Simulation summary

1. HfZrO4 (space group Pc), Al on Hf's site next to Sr on Hf's site, polar orthorhombic phase, Hf and Zr in alternate (001) planes, charge -3: r2SCAN (remark: such values missed their lab check) O 1s XPS binding energy shift from the pristine host (initial-state approximation, one atom 1.2 Å away from the defect center) -1.00 eV, O 1s XPS binding energy shift from the pristine host (initial-state approximation, one atom 1.8 Å away from the defect center) -0.37 eV, O 1s XPS binding energy shift from the pristine host (initial-state approximation, one atom 2.3 Å away from the defect center) -0.56 eV, O 1s XPS binding energy shift from the pristine host (initial-state approximation, one atom 2.7 Å away from the defect center) -0.78 eV, O 1s XPS binding energy shift from the pristine host (initial-state approximation, one atom 2.8 Å away from the defect center) -0.74 eV, mean initial-state O 1s binding energy shift of 2 atoms at 2.9 Å from the defect centre, relative to the pristine crystal -0.58 eV
2. monoclinic ZrO$_{2}$, Ga$_{Zr}$–Y$_{Zr}$ pair, net charge -2 e: r2SCAN (remark: such values missed their lab check) O 1s XPS binding energy shift from the pristine host (initial-state approximation, one atom 0.8 Å away from the defect center) -0.80 eV, O 1s XPS binding energy shift from the pristine host (initial-state approximation, one atom 2.2 Å away from the defect center) -0.45 eV, O 1s XPS binding energy shift from the pristine host (initial-state approximation, one atom 2.4 Å away from the defect center) -0.39 eV, O 1s XPS binding energy shift from the pristine host (initial-state approximation, one atom 2.5 Å away from the defect center) -0.49 eV, O 1s XPS binding energy shift from the pristine host (initial-state approximation, one atom 3.0 Å away from the defect center) -0.38 eV, initial-state ΔE$_{B}$(O 1s), defective minus perfect crystal, for a single atom 3.1 Å from the defect centre (lower signed value of 2 site types there) -0.66 eV
3. sapphire (Al$_{2}$O$_{3}$), Ca$_{Al}$–Y$_{Al}$ pair, net charge -1 e: r2SCAN (remark: such values missed their lab check) O 1s XPS binding energy shift from the pristine host (initial-state approximation, one atom 1.2 Å away from the defect center) -1.30 eV, O 1s XPS binding energy shift from the pristine host (initial-state approximation, one atom 2.0 Å away from the defect center) -0.85 eV, O 1s XPS binding energy shift from the pristine host (initial-state approximation, one atom 2.1 Å away from the defect center) -0.79 eV, O 1s XPS binding energy shift from the pristine host (initial-state approximation, one atom 2.6 Å away from the defect center) -0.66 eV, initial-state O 1s core-level binding energy shift relative to the pristine crystal, averaged over 2 atoms at 2.9 Å from the defect center (lower value of 2 inequivalent site types at that distance) -1.17 eV, initial-state O 1s core-level binding energy shift relative to the pristine crystal for an atom 2.9 Å from the defect center (higher value of 2 inequivalent site types at that distance) -0.72 eV